Calculated properties

Si-I, Rhᵢ defect, charge 0, spin 1/2, about C2v symmetry, nucleus: Si with 4 Si at 2.36 to 2.39 Å and 1 Rh at 2.73 Å, 2.73 Å from the atom with the most spin, mean of 4 alike by r2SCAN on HSE06 geometries (remark: sensitive to the k-mesh; rough, as it's sensitive to the k-mesh; the isotropic part lacks core polarization) → isotropic HFCC of ²⁹Si -7.24 MHz, anisotropic HF interaction constant b for ²⁹Si (defined by A∥ = a + 2b) -2.91 MHz
4H-SiC, B_{C} defect, 4H polytype, charge +1, spin 1, on the quasi-cubic site of C, about Cs symmetry, nucleus: Si with 3 C at 1.86 to 1.89 Å and 1 B at 2.01 Å, 2.01 Å from the atom with the most spin, mean of 2 alike by r2SCAN on HSE06 geometries (remark: the ground state is unsure; the isotropic part lacks core polarization) → isotropic HFCC of ²⁹Si 1.64 MHz, anisotropic HF interaction constant b for ²⁹Si (defined by A∥ = a + 2b) -7.88 MHz
alpha-quartz SiO₂, Oᵢ defect, charge +1, spin 1/2, about C1 symmetry, nucleus: Si with 4 O at 1.60 to 1.63 Å, 4.03 Å from the atom with the most spin by r2SCAN on HSE06 geometries (remark: the isotropic part lacks core polarization) → isotropic HFCC of ²⁹Si 0.95 MHz, anisotropic HF interaction constant b for ²⁹Si (defined by A∥ = a + 2b) -0.19 MHz
beta-Si₃N₄ (P6₃/m), Tiᵢ defect, charge +2, spin 1, about S6 symmetry, nucleus: Si with 4 N at 1.72 to 1.75 Å, 4.54 Å from the atom with the most spin, mean of 6 alike by HSE06 hybrid DFT (remark: the isotropic part lacks core polarization) → isotropic HFCC of ²⁹Si -0.33 MHz, anisotropic HF interaction constant b for ²⁹Si (defined by A∥ = a + 2b) -0.14 MHz
Si₂N₂O (Cmc2₁), Zn_{Si} defect, charge +1, spin 3/2, about C1 symmetry, nucleus: Si with 1 O at 1.61 Å and 3 N at 1.70 to 1.74 Å, 1.74 Å from the atom with the most spin, mean of 3 alike by HSE06 hybrid DFT (remark: not fully relaxed; the isotropic part lacks core polarization) → isotropic HFCC of ²⁹Si 10.0 MHz, anisotropic HF interaction constant b for ²⁹Si (defined by A∥ = a + 2b) 0.16 MHz